We ran r²SCAN on Ce-alloyed polar Pca2₁ Hf0.5Zr0.5O2 with Ce on 6.25% of cation sites ((111) layer strained biaxially by +1%, random alloy modelled by a single Hf15Zr15Ce2O64 SQS, no domain walls, long axis as 1 and polarization direction as 3, fluorite taken as the nonpolar reference) (remark: not checked against measurements) and found that its piezoelectric constant e33 is -1.36 C/m², its piezoelectric constant e31 is -2.25 C/m², its piezoelectric constant e32 is -1.73 C/m², its piezoelectric constant e15 is -0.34 C/m² and its piezoelectric constant e24 is 0.67 C/m².
When CHCHC(C)O adsorbed on Mo(321) is calculated with optB88-vdW//rev-vdW-DF2 (remark: the same calculation in rev-vdW-DF2 missed its lab check), the formation energy (against CH4(g), H2O(g) and H2(g)) is 2.50 eV.
We ran optB88-vdW//rev-vdW-DF2 on the reaction SiH2I2* → SiH2I* + I* on Ni-terminated δ-Ni2Si(100) (axes b < a < c) (remark: the same calculation in rev-vdW-DF2 missed its lab check; it probably has a faster way to split) and found that its energy of the transition state relative to the gas-phase reactant is -2.25 eV.
When AlN(10-10), with one F on each top Al and one H on each top N, after replacing 1.1 N per nm² by 3 F each (0.93 nm² supercell) is calculated with r²SCAN+rVV10 (remark: a rebuilt layer, which a real surface needn't reach), the number of broken back bonds in the cell is 2.
We ran LDA on Ca-doped polar orthorhombic ZrO2 (Pca2₁) with Ca on 3.12% of cation sites and charge-compensating vacancies on 1.56% of O sites ((111) layer under equibiaxial strain of 0%, one Zr31CaO63 special quasi-random cell, domain-wall-free switching through Pbcm with oxygen displaced across the cation layers) (remark: the same calculation in r2SCAN+rVV10 missed its lab check; real films switch at far lower fields) and found that its intrinsic coercive field from the path's steepest slope (forward) is 17.3 MV/cm and its intrinsic coercive field from the path's steepest slope (backward) is 15.4 MV/cm.
We ran RPBE on B diffusing along the Σ11 (113)[1-10] STGB of fcc Rh (remark: the same calculation in r2SCAN missed its lab check) and found that its migration barrier of the interstitial B (along [1-10]) is 1.81 eV and its migration barrier of the interstitial B (along [33-2]) is 2.13 eV.
We ran rev-vdW-DF2//r²SCAN+rVV10 on the reaction [C4H10O3P]* + HfI4 → I* + [C4H10O3P]HfI3* at a full inhibitor layer of butylphosphonic acid (bound by BuPO3H2 → PC4H10O3* + ½ H2; 5.7 per nm²), less one molecule per cell, on bare Ru(0001) (1.57 nm² cell) (remark: not checked against measurements; includes a rearrangement of the surface; the reference layer relaxed to a lower form; the top may be a constrained point on the way into the layer) and found that its transition-state energy (relative to the separated reactants) is 1.09 eV.
When the Al(CH3)2Cl adsorbate on Cu(111) is calculated with rev-vdW-DF2, the zero-point energy change on adsorption is 0 eV, the net Bader charge on the adsorbate is 0.01 e, the work function change on adsorption (one adsorbate per 0.9 nm²) is -0.03 eV and the highest harmonic wavenumber of the adsorbate is 3008 cm-1.
When CH3CH2CH2CH2 adsorbed on IrAl(110) exposing both Al and Ir atoms is calculated with rev-vdW-DF2, the net Bader charge on the adsorbate is -0.15 e, the work function change on adsorption (one adsorbate per 1.02 nm²) is -0.56 eV and the highest harmonic wavenumber of the adsorbate is 3007 cm-1.
We ran r²SCAN on one additional Al atom in an H-free amorphous SiOC network with 9% C (q = +2, midgap Fermi level, mean over the most stable site in each supercell) (remark: not checked against measurements; the glass is a bond-switching model; the glass settled further in some cells) and found that its solution energy (against bulk Al) is 2.07 eV and its solution energy (against a free Al atom) is -1.51 eV.
We ran rev-vdW-DF2 on pseudomorphic Ru on Ti(0001) (remark: the same calculation in r2SCAN+rVV10 missed its lab check on wetting; the slab's magnetism may be an artefact) and found that its energy per atom to add monolayer 3 from the unstrained bulk metal is 0.16 eV.
We ran r²SCAN on r²SCAN+rVV10 geometries on a C atom (bonded to 3 H and C) of intact adsorbed BuOH on bare W(110) (coverage 0.88 per nm²) (remark: the hole is probably overscreened in this small cell) and found that its Bader charge of C (with the core hole, counting its charge) is -1.11 e and its adsorbate's gain of Bader electrons with the core hole (which overstates the charge transfer) is 0.30.
We ran PBEsol on rock-salt GaN doped with 41.7 at.% Sc (cation basis) (zero pressure, one Ga28Sc20N48 SQS) (remark: the same calculation in r2SCAN+rVV10 missed its lab check) and found that its energy relative to the wurtzite phase is 198.9 meV per formula unit.
We ran rev-vdW-DF2//r²SCAN+rVV10 on Mo(C6H6)2 adsorbed on a-HfO2 (6.7 OH/nm²) (surface cell area 1.19 nm²) (remark: not checked against measurements; a structure isn't fully relaxed; one patch of a glass that a learned potential made) and found that its molecular adsorption energy (negative if bound) is -0.95 eV.
We ran ωB97M-V/SMD//B3LYP-D4 on the second transition state in the aqueous cleavage of the Ge-O bond of Ge(OH)3-OSiH3 (a cluster model of SiGe's oxide) by two HF (3 further explicit waters, etchant at 1 mol/L, its parts already together, associative path; at this point: 2 H transfers) and found that its Ge-O Wiberg bond order (bond to the leaving group) is 0.66, its intrinsic atomic orbital charge on the central Ge is 1.77 e and its intrinsic atomic orbital charge on the leaving O is -0.97 e.
When the aluminum monovacancy on the mixed aluminum–rhodium termination of CsCl-type RhAl(211) (unreconstructed) is calculated with PBEsol (remark: not checked against measurements; this ideal face wouldn't be stable in equilibrium), the effective formation energy (against the bulk, stoichiometric crystal at 300 °C) is 1.28 eV.
When Be and Ti co-doped wurtzite GaN (12.5% and 12.5% of cation sites, respectively) (zero pressure, one Ga36Be6Ti6N48 SQS) is calculated with r²SCAN+rVV10, the volume per cation site is 21.92 Å³, the c/a ratio is 1.613 and the mean internal parameter u is 0.3794.
We ran r²SCAN on a carbon-vacancy complex in diamond cubic Si (Fd-3m) (spin magnetic moments of 1 and 0 μB in charge states -1 and -2, respectively) (remark: the spin is unsure; other motions may carry the capture; the carrier moves to other atoms on the way, and a lower barrier may exist; one charge would lose its carrier to a band; such barriers missed their lab check, and real ones can be far lower) and found that its Marcus capture barrier (hole capture at charge -2) is 0.36 eV.
We ran HSE06-D3(BJ)//r²SCAN+rVV10 with a ωB97M-V cluster correction on the etch step (*Ge)2(*GeBr)GeBr + Br2(g) → (*Ge)2GeBr2 + *GeBr2 (Br2 breaking the Ge-Ge dimer bond) on Br/Ge(100)-(2×1) with Br-Ge-Ge-Br dimers (cell area 1.28 nm²) (remark: not checked against measurements) and found that its adsorption energy before reaction (negative if bound) is -0.22 eV and its reaction energy (from the separated reactants to the product) is -0.45 eV.
When the second transition state for cleavage of the Si-N bond in the silicon nitride cluster model Si(NH2)2F-NHSiH3 by aqueous OH⁻ (2 further explicit waters, etchant at 1 mol/L, associative path; at this point: H transfer) is calculated with ωB97M-V/SMD//B3LYP-D4, the Si-N Wiberg bond order (bond to the leaving group) is 0.46, the intrinsic atomic orbital charge on the central Si is 1.78 e and the intrinsic atomic orbital charge on the leaving N is -1.03 e.
When the hydrogen interstitial in HfN (Fm-3m) (energetically preferred site, H with 4 Hf and 4 N neighbors, referenced to H2 gas) is calculated with r²SCAN (remark: not checked against measurements), the solution energy (without zero-point energy) is 1.41 eV and the solution energy (with zero-point energy) is 1.55 eV.
When gaseous Ga(OSiH3) (name: (siloxo)gallium) is calculated with B2GP-PLYP-D3(BJ)//ωB97X-D3(BJ) (remark: not checked against measurements), the vertical ionization energy is 10.02 eV and the adiabatic ionization energy is 9.59 eV.
When interstitial Cl in rhombohedral Bi2Te3 (R-3m) (with the pure elements as reservoirs) is calculated with r²SCAN+rVV10 with HSE06 band edges (remark: a lower state may be missing; not converged with the cell's size; not checked against measurements), the formation energy with Fermi level in mid gap is 0.43 eV and the most stable charge with Fermi level in mid gap is -1 e.
When a Ga atom (neighbours O at 1.82, 1.84, 1.88 and 1.88 Å; nearest metal Ga at 2.83 Å; 4.14 Å from the defect) at an O vacancy (charge +1; the missing O was bonded to 1 Ga and 2 Zn; nearest metals Ga at 1.8 Å, Zn at 2.1 Å, Zn at 2.3 Å, Zn at 3.2 Å and Ga at 3.4 Å) in amorphous Ga-Zn oxide (Ga:Zn = 1:2) is calculated with r²SCAN (remark: a learned potential made the glass; it may ionize in a larger cell; this form is never the stable one in HSE06), the net s spin on the atom (in its PAW sphere) is 0.005 electrons, the net p spin on the atom (in its PAW sphere) is 0.003 electrons and the net d spin on the atom (in its PAW sphere) is 0.001 electrons.
We ran r²SCAN on the complex formed by a silicon substitutional on aluminum and a carbon substitutional on oxygen in alpha-Al2O3 (charge -3, C1 symmetry, atom: the defect's Si, with 1 C and 2 O as neighbours) and found that its on-site force constant (stiffest axis, with all other atoms held) is 44.5 eV/Å², its on-site force constant (middle axis, with all other atoms held) is 23.3 eV/Å² and its on-site force constant (softest axis, with all other atoms held) is 22.7 eV/Å².
We ran r²SCAN+rVV10 on AlN:Mg,O (rock salt, Mg cation fraction 2.08%, O anion fraction 2.08%) (zero pressure, one Al47MgN47O SQS) (remark: not checked against measurements) and found that its lattice constant a is 4.039 Å.
When the [WF7(OH)]²⁻ anion in water (triangular dodecahedral, 2S+1 = 1) is calculated with ωB97M-V/SMD//B3LYP-D4 with no outer waters, the lowest Wiberg bond order from W to F is 0.54, the highest Wiberg bond order from W to F is 0.63 and the Wiberg bond order from W to hydroxide is 0.87.
We ran r²SCAN+rVV10 on antipolar orthorhombic (Pbca) Hf0.5Zr0.5O2 doped with 6.25 cat.% Lu, charge-compensated by oxygen vacancies on 1.56% of the O sites (zero pressure, one Hf15Zr15Lu2O63 SQS) and found that its mean Bader charge of Lu is 2.20 e, its mean Bader charge of Hf is 2.73 e, its mean Bader charge of Zr is 2.69 e and its mean Bader charge of O is -1.36 e.
We ran CCSD(T) with measured sublimation enthalpies and rev-vdW-DF2's formation energy of the solid on the reaction Ti(N(CH3)2)3Cp(g) + 2 SiH2I2(g) → TiSi2(s) + CpH(g) + 3 CH3NCH2(g) + H2(g) + 4 HI(g) and found that its reaction enthalpy at 298 K is 5.88 eV.
When gaseous ReOCl (name: chlorooxorhenium) is calculated with PBE0-D3(BJ)//ωB97X-D3(BJ) (remark: not checked against measurements), the vertical ionization energy is 8.93 eV, the adiabatic ionization energy is 8.89 eV, the vertical electron affinity is 1.73 eV, the adiabatic electron affinity is 1.99 eV and the anion vertical detachment energy is 2.19 eV.
When the reaction O-H* + Ru(tmm)(CO)3 → O-Ru(CO)3(tmm·H)* (Ru(tmm)(CO)3 = tricarbonyl(trimethylenemethane)ruthenium) on amorphous Si2N2O with 1.7 NH2, 3.4 OH and 3.4 NH per nm² (1.18 nm² cell) is calculated with optB88-vdW//r²SCAN+rVV10 (remark: r2SCAN+rVV10 missed its lab check on barriers; its edge-sharing tetrahedra may be unusually reactive; one patch of a glass that a learned potential made; the slab has a lower form), the activation barrier (from the adsorbed state) is 0.98 eV and the transition-state energy (relative to the separated reactants) is 0.11 eV.
When a Zn atom (neighbours O at 1.91, 1.97 and 2.08 Å; H at 1.61 Å; nearest metal Zn at 3.03 Å; 1.61 Å from the defect) at an O vacancy holding one H (charge -1; as H on metal; the missing O was bonded to 2 In and 1 Zn; nearest metals Zn at 1.8 Å, In at 2.1 Å, In at 2.3 Å, In at 3.3 Å and In at 3.4 Å) in amorphous In-Ga-Zn oxide (In:Ga:Zn = 2:1:3) is calculated with HSE06 ΔSCF on r²SCAN geometries (remark: not checked against measurements; a learned potential made the glass; metals trap two of the electrons, and in HSE06 such forms are almost never as stable as charge +1; includes a lasting rearrangement of the glass; without the cell's charged background, about 0.2 eV higher per unit of positive charge), the core-level Zn 2p binding-energy shift (relative to its element's mean in the defect-free film) is 0.40 eV.